DFT results

1. V2Au3 (P4/nmm), Cu incorporated on the Au sublattice (site 2 of 3), site fraction 1/24: GGA-PBEsol (remark: not the ground state) lattice parameter a 3.278 Å, lattice parameter c 14.35 Å, average distance from the dopant site to its 14 nearest neighbors 2.873 Å, relative change in volume per atom -0.873 %
2. InTaO3 (C2/m), (010) facet, film thickness 8.3 Å: HSE calculated E_gap 2.2 eV
3. InGaAsSb (Pmn21), neutral Sb-on-As antisite defect, 32 atoms per supercell, pure elements as reference: r²SCAN formation energy E_f 0.3 eV
4. U2OsAl3 (P63/mmc): r²SCAN calculated E_gap 0.0 eV
5. SrSn2 (P-3m1), Zn incorporated on the Sn sublattice, site fraction 1/18: HSE calculated HOMO-LUMO energy gap ΔEHL 0.000 eV
6. LaY2In (I-4m2): HSE calculated E_gap 0.0 eV
7. SrInP (P4/nmm), (100) facet, film thickness 10.7 Å: GGA-PBEsol electron work function 3.6 eV
8. Pt3TiTeSe7 (Cm): r²SCAN+D3(BJ) calculated E_gap 0.0 eV
9. NpCo2Si2 (I4/mmm), As incorporated on the Si sublattice, site fraction 1/10: rVV10 (remark: not the ground state) ΔE_sub 0.3 eV
10. ScMnFe4 (F-43m), Al incorporated on the Fe sublattice, site fraction 1/16: LDA density of states within about 0.4 eV of the Fermi energy 1.269 states/eV per atom, spin polarization P close to the Fermi level 8.56 %, net spin magnetization integrated over the cell 36.97 μ_B, maximum local spin moment 3.273 μ_B
11. Cd8S3Se5 (P3m1), As substituting for Se (site 2 of 5), 1 in 15: r²SCAN+rVV10 ΔE_sub 2.3 eV
12. MgCo5Ga4 (P4/mmm), (110) facet, film thickness 4.1 Å: r²SCAN (remark: doubtful) magnetization M 0.7 μB per atom
13. TaNbN2 (P-6m2): r²SCAN lattice parameter a 2.947 Å, lattice parameter c 5.767 Å, ρ 11.56 g cm⁻³, avg. NN distance rNN 2.227 Å, min. internuclear distance 2.224 Å
14. CdZn3Se3Te (P3m1): PET-OMat-S (machine-learned potential) lowest optical phonon frequency at Γ (imaginary shown as negative) 29.20 cm⁻¹
15. Li2NiCuO4 (P2/m), neutral Li self-interstitial, 32 atoms per supercell, pure elements as reference: LDA (remark: doubtful: it includes the strain energy of another functional's geometry) formation energy E_f -2.2 eV
16. Nb2WAlC2 (P3m1), Cr incorporated on the W sublattice (3-fold site), site fraction 1/8: r²SCAN (remark: doubtful: the cells may differ in a second way, such as a distortion that only some of them made, so their differences needn't come from the stated change) density of states within about 0.4 eV of the Fermi energy 0.399 states/eV per atom
17. Ti6Nb3Fe2Co (Cmmm): PET-OMat-S (machine-learned potential) isotropic shear modulus μ (Hill approximation) 49.89 GPa, Young's modulus (Voigt–Reuss–Hill average) 134.6 GPa, frequency of the highest optical mode at Γ in the computed cell 278.7 cm⁻¹, ΔH_mix relative to Ti2NbCo (P4/mmm) and Ti2NbFe (P4/mmm) 3.762 meV per atom, ν (Hill average) 0.349, longitudinal acoustic velocity (polycrystalline average) 5.691 km/s
18. AuCuSn2 (R-3), (11-20) facet, film thickness 3.7 Å: HSE calculated E_gap 0.0 eV
19. TaNb7AsP7 (P2), neutral Ta-on-Nb antisite defect (site 1 of 5), 32 atoms per supercell, pure elements as reference: GGA-PBEsol formation energy E_f 0.1 eV
20. BaRhO6I (P312): GGA-PBEsol average volume per atom 15 Å³/atom
21. KNa2YBr3Cl3 (P1): HSE average distance from Br to its 4 nearest neighbors 3.015 Å
22. Mg4Pb4S7Se (C2/m), neutral vacant S site (site 4 of 4), 32-atom supercell: GGA-PBEsol (remark: doubtful) calculated width of the largest electronic gap close to EF 0.533 eV
23. In4GaAs4Sb (I-4m2), (100) surface, 6.5 Å film: LDA EA 4.7 eV
24. Mg2CdHgTe4 (Amm2), I substituting for Te (next to 1 Cd, 1 Hg and 2 Mg), 1 in 16: MACE-MPA-0 (machine-learned potential) ΔE_sub 0.1 eV
25. Y2Rh3Au (R-3m), In incorporated on the Au sublattice, site fraction 1/4: r²SCAN density of states within about 0.4 eV of the Fermi energy 0.723 states/eV per atom
26. TiFe4Au (F-43m): MS-B86bl (remark: doubtful) density of states within about 0.4 eV of the Fermi energy 0.795 states/eV per atom, spin polarization P close to the Fermi level -47.81 %, maximum local spin moment 2.468 μ_B
27. V3Pt4Ni (Pmmm), neutral vanadium-on-Ni antisite defect, 32-atom supercell: HSE density of states within about 0.4 eV of the Fermi energy 0.571 states/eV per atom
28. AlBP2 (Pmn21), (100) surface, 5.2 Å film: SCAN+rVV10 (remark: doubtful: it includes the strain energy of another functional's geometry) E_surf 1.0 J/m^2
29. Ta6Zn7 (R-3m), (10-11) facet, film thickness 12.8 Å: r²SCAN E_surf 2.6 J/m^2
30. Y3Au2Al3 (P31m), Cd incorporated on the Au sublattice, site fraction 1/6: LDA density of states within about 0.4 eV of the Fermi energy 0.732 states/eV per atom
31. Pd3PtSi8 (C2/m): r²SCAN (remark: doubtful: the k-mesh, or the interpolation on it, may be too coarse) density of states within about 0.4 eV of the Fermi energy 0.312 states/eV per atom
32. Hf2Mo3Ge4 (P21/c): r²SCAN lattice parameter a 6.834 Å, cell length b 6.843 Å, lattice parameter c 6.708 Å